Calculated properties

Compound & System & Functional & Remark & Result \\
\hline
P diffusion into the Ir(111) surface & 1.7 P atoms/nm², from its most stable site on the surface to that 2.15 to 4.3 Å deep & BEEF-vdW + harmonic transition-state theory on rescaled rev-vdW-DF2 geometries and vibrations & not checked against measurements; the saddle leads to a state with a displaced host atom & log10 of the rate coefficient in 1/s at 200 °C -41.3; log10 of the rate coefficient in 1/s at 300 °C -31.9; log10 of the rate coefficient in 1/s at 400 °C -25.3 \\
gas-phase reaction Al(C2H5)2Br → AlH(C2H5)Br + C2H4 & - & transition-state theory on ωB97M(2)//PBE0-D3(BJ) with Lindemann falloff & the same calculation in ωB97M-V missed its lab check on main-group rates & log10 of the first-order rate constant in s⁻¹ at 300 °C under 100 Pa of N$_2$ -0.5 \\
gas-phase reaction Al(CH3)ClF → AlCl + CH3F & - & transition-state theory on ωB97M-V//PBE0-D3(BJ) with Lindemann falloff & this method missed its lab check on main-group rates; the program warned about an electronic state & log10 of the first-order rate constant in s⁻¹ at 300 °C under 100 Pa of N$_2$ -26.2 \\
outward diffusion of H at the Si-terminated NiSi2(111) surface & 2.0 H atoms/nm², from its most stable site 2.58 to 5.16 Å deep to that up to 2.58 Å deep, no tunneling & rev-vdW-DF2 + harmonic transition-state theory & not checked against measurements & log10 of the rate coefficient in 1/s at 200 °C 11.0; log10 of the rate coefficient in 1/s at 300 °C 11.4; log10 of the rate coefficient in 1/s at 400 °C 11.7 \\
outward hopping of N atoms at the Al-terminated (001) facet of θ-CuAl$_2$ & the most weakly bound atom of an adsorbed layer of 5.5 N atoms/nm² (4 per cell), with the others left on the surface, from its most stable site up to 2.15 Å deep to that on the surface & RPBE + harmonic transition-state theory on rescaled rev-vdW-DF2 geometries and vibrations & not checked against measurements; a whole plane shifted sideways, so it may depend on the slab's size; the saddle leads to a state with a displaced host atom & log10 of the rate coefficient in 1/s at 200 °C 3.7; log10 of the rate coefficient in 1/s at 300 °C 5.4; log10 of the rate coefficient in 1/s at 400 °C 6.5 \\
H diffusion into the Al(111) surface & 2.0 H atoms/nm², from its most stable site on the surface to that up to 2.15 Å deep, no tunneling & rev-vdW-DF2 + harmonic transition-state theory & - & log10 of the rate coefficient in 1/s at 200 °C 7.7; log10 of the rate coefficient in 1/s at 300 °C 8.7; log10 of the rate coefficient in 1/s at 400 °C 9.4 \\
outward O diffusion step at the NiAl(110) surface terminated by Al and Ni & the most weakly bound atom of an adsorbed layer of 10.0 O atoms/nm² (7 per cell), with the others left on the surface, from its most stable site up to 2.15 Å deep to that on the surface & r²SCAN+rVV10 + harmonic transition-state theory on rescaled rev-vdW-DF2 geometries and vibrations & not checked against measurements; the saddle leads to a state with another adatom moved & log10 of the rate coefficient in 1/s at 200 °C 1.6; log10 of the rate coefficient in 1/s at 300 °C 3.5; log10 of the rate coefficient in 1/s at 400 °C 4.9 \\
inward diffusion of N at the Si-terminated hexagonal MoSi2(10-11) surface & 1.4 N atoms/nm², from its most stable site on the surface to that up to 2.15 Å deep & BEEF-vdW + harmonic transition-state theory on rescaled rev-vdW-DF2 geometries and vibrations & not checked against measurements & log10 of the rate coefficient in 1/s at 200 °C -0.5; log10 of the rate coefficient in 1/s at 300 °C 1.9; log10 of the rate coefficient in 1/s at 400 °C 3.5 \\